{"formula": "Ge dangling bond (backed by two Si and one Ge) with N in place of the Ge near the interface of SiO2 on relaxed Si0.5Ge0.5(001)", "case": "1.4 Å into the Si0.5Ge0.5 from interface 1", "xc": "HSE06", "remark": "one site in one model; not checked against measurements", "passivation reaction energy (negative if exothermic) exchanging atoms with N2 molecules and Ge (Fermi level at mid-gap of Si0.5Ge0.5) [eV]": -0.57}